Simulation summary

r²SCAN+U+rVV10 run on triclinic RbK₂TiCl₆ in P1, triclinic finished: saturation magnetic polarisation J_s = 0.038 T
r²SCAN+U+rVV10 run on CuMn3O8 in R-3m finished: saturation magnetic polarisation J_s = 0.75 T, spin polarisation P(E_F) = -100 %